Simulation summary

β-molybdenum monoboride, axes c < a < b | PBEsol + Boltzmann transport with electron-phonon scattering (remark: the same calculation in r2SCAN missed its lab check) | phonon-limited resistivity at 295 K (along a) 15.1 μΩ cm | phonon-limited resistivity at 295 K (along b) 11.9 μΩ cm | phonon-limited resistivity at 295 K (along c) 10.4 μΩ cm | phonon-limited resistivity at 295 K (from the conductivity's mean over directions) 12.2 μΩ cm | electron mean free path at 295 K, as ρλ over the phonon-limited resistivity 5.85 nm
Rh2Si (Pnma) | r2SCAN with spin–orbit coupling + Boltzmann transport (remark: the same calculation in r2SCAN missed its lab check; the mean free path is too short for Boltzmann transport to be reliable) | phonon-limited resistivity at 295 K (along a) 66.5 μΩ cm | phonon-limited resistivity at 295 K (along b) 70.6 μΩ cm | phonon-limited resistivity at 295 K (along c) 50.8 μΩ cm | phonon-limited resistivity at 295 K (averaged over directions) 61.4 μΩ cm
PtPb intermetallic (P6_3/mmc) | PBEsol + Boltzmann transport (remark: the same calculation in r2SCAN missed its lab check) | phonon-limited resistivity at 295 K (along a) 13.1 μΩ cm | phonon-limited resistivity at 295 K (along c) 27.6 μΩ cm | phonon-limited resistivity at 295 K (averaged over directions) 15.8 μΩ cm
alpha-yttrium dicarbide | r2SCAN + Boltzmann transport with electron-phonon scattering (remark: this method missed its lab check) | phonon-limited resistivity at 295 K (along a) 18.1 μΩ cm | phonon-limited resistivity at 295 K (along c) 9.74 μΩ cm | phonon-limited resistivity at 295 K (from the conductivity's mean over directions) 14.1 μΩ cm | electron mean free path at 295 K, as ρλ over the phonon-limited resistivity 7.41 nm
rock-salt YP (Fm-3m) | PBEsol + Boltzmann transport with electron-phonon scattering (remark: the same calculation in r2SCAN missed its lab check) | phonon-limited resistivity at 295 K 19.4 μΩ cm | electron mean free path at 295 K, as ρλ over the phonon-limited resistivity 27.9 nm
ZrCu2Zn intermetallic (Fm-3m) | r2SCAN + Boltzmann transport with electron-phonon scattering (remark: this method missed its lab check; the phonons aren't converged) | phonon-limited resistivity at 295 K 20.1 μΩ cm | electron mean free path at 295 K, as ρλ over the phonon-limited resistivity 7.50 nm
CaAuBi (F-43m) | RPBE + Boltzmann transport with electron-phonon scattering (remark: the same calculation in r2SCAN missed its lab check; without dispersion, so weakly bound layers or chains may lie too far apart) | phonon-limited resistivity at 295 K 29.1 μΩ cm | electron mean free path at 295 K, as ρλ over the phonon-limited resistivity 22.1 nm
L12 Mg3In | PBEsol + Boltzmann transport (remark: the same calculation in r2SCAN missed its lab check) | phonon-limited resistivity at 295 K 5.86 μΩ cm | phonon-limited resistivity at 373 K 7.51 μΩ cm | phonon-limited resistivity at 673 K 13.7 μΩ cm